We ran PBEsol on HSE06 geometries on a Pt_Si center in beta-silicon carbide (3C polytype, charge +1, spin 1/2, about C1 symmetry, nucleus: Si with 4 C at 1.88 Å, 3.1 Å from the atom with the most spin) (remark: the isotropic part lacks core polarization) and found that its Fermi-contact hyperfine coupling a for silicon-29 is 6.72 MHz and its anisotropic ²⁹Si hyperfine constant b (A∥ = a + 2b) is 0.20 MHz.
We ran DFT-HSE06 on a Bi_Si-Au_Si pair in diamond cubic silicon (charge -1, spin 1/2, about C1 symmetry, nucleus: Si with 4 Si at 2.36 to 2.37 Å, 3.81 Å from the atom with the most spin, mean of 2 alike) (remark: the isotropic part lacks core polarization) and found that its Fermi-contact hyperfine coupling a for silicon-29 is -27.0 MHz and its anisotropic ²⁹Si hyperfine constant b (A∥ = a + 2b) is -3.90 MHz.